Within DFT (PBEsol), ordered Sc0.5Al0.5N (#160) (ε_[0001] = +3%, uniaxial) is found to have a lowest optical phonon frequency at Γ (imaginary shown as negative) of 156.5 cm-1, a directionally averaged lattice thermal conductivity κL at 300 K of 74.21 W/(m K), a κ_lat ⊥ c at 300 K of 88.78 W/(m K), a κL along the c axis at 300 K of 45.07 W/(m K) and a direction-averaged lattice contribution to the thermal conductivity at 300 K with every element isotopically pure of 74.26 W/(m K).
Sn2Cd4SeTe5 (P3m1) (on the lattice of Sn2Ge4SeTe5) was studied in r2SCAN meta-GGA, where its lowest optical phonon frequency at Γ (imaginary shown as negative) equals 15.96 cm-1.
Within DFT (PBEsol), LaTeSe2O (#129) is found to have a lowest optical phonon frequency at Γ (imaginary shown as negative) of 38.11 cm-1.
Within DFT (PBEsol), Ti3Ru3GeSi2 (P-62m) is found to have a lowest optical phonon frequency at Γ (imaginary shown as negative) of 70.63 cm-1.
Within r2SCAN meta-GGA, LaPtIn3 (I4mm) (+2% biaxial strain in the (001) plane) is found to have a lowest optical phonon frequency at Γ (imaginary shown as negative) of 28.68 cm-1.
Within PET-OMat-S+D3(BJ) (machine-learned potential), MgZnSnO4 (#74) is found to have a lowest optical phonon frequency at Γ (imaginary shown as negative) of 109.3 cm-1, a directionally averaged lattice thermal conductivity κL at 300 K of 18.01 W/(m K) and a direction-averaged lattice contribution to the thermal conductivity at 300 K with every element isotopically pure of 18.67 W/(m K).
Within DFT (PBEsol), wurtz-stannite Cu2CdSiSe4 (+3% [010] uniaxial strain, lateral dimensions fixed) is found to have a lowest optical phonon frequency at Γ (imaginary shown as negative) of 41.35 cm-1.
InGa2Al2N5 (#8) was studied in r2SCAN meta-GGA, where its lowest optical phonon frequency at Γ (imaginary shown as negative) equals 111.0 cm-1, its mean clamped-ion dielectric constant equals 5.273 and its mean long-wavelength refractive index equals 2.296.